Within HSE06+D3, Bi4As2Se3 (P-3m1) (remark: without LO-TO splitting) is found to have a maximum zone-center phonon frequency (no LO-TO splitting) of 184 cm^-1.
TiRu5Si4 (P4/mmm) was studied in BEEF-vdW, where its volume per atom equals 13.1 Å3/atom.
Hf2CSb (P6_3/mmc) was studied in AM05, where its heat of formation equals -0.83 eV atom⁻¹.
Within SCAN0, Zn2PbSiSbP3 (P1) is found to have a calculated electronic band gap of 1.18 eV.
LaZrCo2Pb2 (P-3m1) was studied in MACE-MPA-0 (machine-learned potential), where its volume per atom equals 22.6 Å3/atom.
cubic Laves phase LaNi2 was studied in PBEsol+DMFT, where its largest long-lived d-shell local moment in the paramagnetic state equals 0.031 μB, its maximum equal-time d-shell moment equals 1.025 μB and its quasiparticle mass enhancement equals 1.288.
Within r2SCAN+rVV10, GaSbSSe2 (P3m1) is found to have a volume per atom of 23.5 Å3/atom.
Cs3SeO4H (P-43m) was studied in DFT-r2SCAN (remark: without LO-TO splitting), where its maximum zone-center phonon frequency (no LO-TO splitting) equals 842 cm^-1.